| Compound | Space group | System | Theory | Remark | Result |
|---|---|---|---|---|---|
| In2TeSe | P-6m2 | electrons | r2SCAN + spin-orbit coupling | The undoped crystal's own electrons and holes change the coefficient by 10 μV/K or more up to 10¹⁸ per cm³ at 600 K and up to 10¹⁹ at 900 K, and the second set's often at heavier doping and lower temperature too. Those values hang on the gap, and on giving electrons and holes the same relaxation time. r2SCAN usually makes a gap too narrow. HSE06 gives these bands a gap of 0.59 eV | Seebeck coefficient at 600 K and a carrier concentration of 1e+18 cm⁻³ -263 μV K⁻¹; Seebeck coefficient at 600 K and a carrier concentration of 1e+19 cm⁻³ -133 μV K⁻¹; Seebeck coefficient at 600 K and a carrier concentration of 1e+20 cm⁻³ -47 μV K⁻¹ |
| RbInW2O8 | P-3m1 | electrons | r2SCAN + spin-orbit coupling | The electrons are so heavy that they may hop rather than move in bands, which the calculation assumes | Seebeck coefficient at 600 K and a carrier concentration of 1e+18 cm⁻³ -790 μV K⁻¹; Seebeck coefficient at 600 K and a carrier concentration of 1e+19 cm⁻³ -591 μV K⁻¹; Seebeck coefficient at 600 K and a carrier concentration of 1e+20 cm⁻³ -392 μV K⁻¹; Seebeck coefficient at 600 K and a carrier concentration of 1e+21 cm⁻³ -187 μV K⁻¹ |
| SnSiSe4 | P-42c | electrons | HSE06 + spin-orbit coupling | - | Seebeck coefficient at 600 K and a carrier concentration of 1e+18 cm⁻³ -400 μV K⁻¹; Seebeck coefficient at 600 K and a carrier concentration of 1e+19 cm⁻³ -218 μV K⁻¹; Seebeck coefficient at 600 K and a carrier concentration of 1e+20 cm⁻³ -93 μV K⁻¹ |
| orthorhombic In3AsSe3 | Pmn2_1, No. 31 | n-type carriers | r2SCAN + spin-orbit coupling | The undoped crystal's own electrons and holes change the coefficient by 10 μV/K or more up to 10¹⁸ per cm³ at 900 K, and the second set's often at heavier doping and lower temperature too. Those values hang on the gap, and on giving electrons and holes the same relaxation time. r2SCAN usually makes a gap too narrow. HSE06 gives these bands a gap of 1.01 eV | Seebeck coefficient at 600 K and a carrier concentration of 1e+18 cm⁻³ -308 μV K⁻¹; Seebeck coefficient at 600 K and a carrier concentration of 1e+19 cm⁻³ -138 μV K⁻¹; Seebeck coefficient at 600 K and a carrier concentration of 1e+20 cm⁻³ -43 μV K⁻¹ |
| trigonal ScLaTeO6 | P-31c, No. 163 | p-type transport | r2SCAN + spin-orbit coupling | - | Seebeck coefficient at 600 K and a carrier concentration of 1e+18 cm⁻³ 800 μV K⁻¹; Seebeck coefficient at 600 K and a carrier concentration of 1e+19 cm⁻³ 602 μV K⁻¹; Seebeck coefficient at 600 K and a carrier concentration of 1e+20 cm⁻³ 404 μV K⁻¹; Seebeck coefficient at 600 K and a carrier concentration of 1e+21 cm⁻³ 212 μV K⁻¹ |
| Ca3AsCl3 | Pm-3m | holes | r2SCAN + spin-orbit coupling | - | Seebeck coefficient at 600 K and a carrier concentration of 1e+18 cm⁻³ 566 μV K⁻¹; Seebeck coefficient at 600 K and a carrier concentration of 1e+19 cm⁻³ 369 μV K⁻¹; Seebeck coefficient at 600 K and a carrier concentration of 1e+20 cm⁻³ 188 μV K⁻¹; Seebeck coefficient at 600 K and a carrier concentration of 1e+21 cm⁻³ 80 μV K⁻¹ |
| trigonal bismuth tellurium iodide | P3m1, No. 156 | n-type carriers | HSE06 + spin-orbit coupling | - | Seebeck coefficient at 600 K and a carrier concentration of 1e+18 cm⁻³ -353 μV K⁻¹; Seebeck coefficient at 600 K and a carrier concentration of 1e+19 cm⁻³ -235 μV K⁻¹; Seebeck coefficient at 600 K and a carrier concentration of 1e+20 cm⁻³ -97 μV K⁻¹ |
| ScCuGe | P-62m | holes | HSE06 + spin-orbit coupling | - | Seebeck coefficient at 600 K and a carrier concentration of 1e+18 cm⁻³ -20 μV K⁻¹; Seebeck coefficient at 600 K and a carrier concentration of 1e+19 cm⁻³ -20 μV K⁻¹; Seebeck coefficient at 600 K and a carrier concentration of 1e+20 cm⁻³ -20 μV K⁻¹; Seebeck coefficient at 600 K and a carrier concentration of 1e+21 cm⁻³ 18 μV K⁻¹ |